Computed values

CsAg<sub>2</sub>AsO<sub>4</sub> [#121] by DFT-r2SCAN => unsigned quadrupole coupling constant (QCC) of O 7.32 MHz, max. NQR freq. (O) 2.06 MHz
InZrTe [P4/nmm] by DFT-r2SCAN => unsigned quadrupole coupling constant (QCC) of Zr 13.7 MHz, max. NQR freq. (Zr) 4.10 MHz, V<sub>zz</sub>(Te) 1.09 ×10²¹ V/m², quadrupole asymmetry parameter for tellurium 0.00
Sc-Cu-Ga compound Sc<sub>2</sub>Cu<sub>2</sub>Ga [#71] by DFT-r2SCAN => unsigned quadrupole coupling constant (QCC) of Cu 24.7 MHz, max. NQR freq. (Cu) 12.4 MHz, V<sub>zz</sub>(Ga) 4.84 ×10²¹ V/m², quadrupole asymmetry parameter for gallium 0.12, unsigned quadrupole coupling constant (QCC) of Ga 20.0 MHz, max. NQR freq. (Ga) 10.0 MHz
Ti-Au-Zn compound TiAuZn [#194] by DFT-r2SCAN => unsigned quadrupole coupling constant (QCC) of Zn 20.0 MHz, max. NQR freq. (Zn) 6.00 MHz
ZnFe5Sc2B2 [P4/mbm, #127] by DFT-r2SCAN => unsigned quadrupole coupling constant (QCC) of Zn 5.26 MHz, max. NQR freq. (Zn) 1.58 MHz, V<sub>zz</sub>(B) -0.46 ×10²¹ V/m², quadrupole asymmetry parameter for boron 0.47, unsigned quadrupole coupling constant (QCC) of B 0.451 MHz, max. NQR freq. (B) 0.234 MHz
Cs<sub>2</sub>CoTeO<sub>6</sub> [#12] by r2SCAN+U => unsigned quadrupole coupling constant (QCC) of Co 121 MHz, max. NQR freq. (Co) 23.5 MHz, V<sub>zz</sub>(Te) -5.94 ×10²¹ V/m², quadrupole asymmetry parameter for tellurium 0.02
LiSrHoSe<sub>3</sub> (lithium strontium holmium selenide) [#12] by r2SCAN+rVV10 => unsigned quadrupole coupling constant (QCC) of Sr 22.6 MHz, max. NQR freq. (Sr) 3.77 MHz
Mg-Ni-Ga compound Mg<sub>4</sub>NiGa [#140] by DFT-r2SCAN => unsigned quadrupole coupling constant (QCC) of Ga 10.0 MHz, max. NQR freq. (Ga) 5.01 MHz
MnTi<sub>3</sub>S<sub>6</sub> (manganese titanium sulfide) [#148] by DFT-r2SCAN => unsigned quadrupole coupling constant (QCC) of S 3.94 MHz, max. NQR freq. (S) 2.00 MHz
Au4CuMg [C2/m, #12] by DFT-r2SCAN => unsigned quadrupole coupling constant (QCC) of Cu 6.75 MHz, max. NQR freq. (Cu) 3.82 MHz
Zr-Pd compound Zr<sub>2</sub>Pd [#140] by DFT-r2SCAN => unsigned quadrupole coupling constant (QCC) of Pd 77.0 MHz, max. NQR freq. (Pd) 23.1 MHz
Na<sub>4</sub>In<sub>3</sub>SbSe<sub>8</sub> [#166] by r2SCAN+rVV10 => unsigned quadrupole coupling constant (QCC) of Sb 13.6 MHz, max. NQR freq. (Sb) 4.09 MHz
Ca-Cu-Ga compound Ca<sub>2</sub>Cu<sub>2</sub>Ga [#15] by DFT-r2SCAN => unsigned quadrupole coupling constant (QCC) of Cu 34.6 MHz, max. NQR freq. (Cu) 17.3 MHz, V<sub>zz</sub>(Ga) -2.00 ×10²¹ V/m², quadrupole asymmetry parameter for gallium 0.82, unsigned quadrupole coupling constant (QCC) of Ga 8.27 MHz, max. NQR freq. (Ga) 4.58 MHz
Ba-Pd-Al compound BaPd<sub>6</sub>Al<sub>12</sub> [#166] by DFT-r2SCAN => unsigned quadrupole coupling constant (QCC) of Pd 29.4 MHz, max. NQR freq. (Pd) 7.83 MHz
SrCa2Zn4 [Immm] by DFT-r2SCAN => unsigned quadrupole coupling constant (QCC) of Ca 0.387 MHz, max. NQR freq. (Ca) 0.079 MHz
BaPdPt [Imma] by DFT-r2SCAN => unsigned quadrupole coupling constant (QCC) of Pd 228 MHz, max. NQR freq. (Pd) 68.3 MHz